crystal; space group; theory; result
Y3IrCu3; C2/m; r²SCAN; "Fermi-level DOS including spin-orbit effects 0.60 per eV per atom; spin-orbit-corrected cohesive energy E_coh 4.71 eV atom⁻¹"
CsFeP2O7; P21/c; r²SCAN+U; "formation energy relative to the convex hull 0.0 meV/atom; crystal density 3.83 g/cm^3"
MoNiIr2; I4/mmm; r²SCAN; calculated electronic band gap 0.00 eV
Ag2MgSiS4; I-4; r²SCAN with spin–orbit coupling; "energy separation of the spin-split valence bands 22 meV; spin-orbit-induced spin splitting in the conduction band 0.00 meV"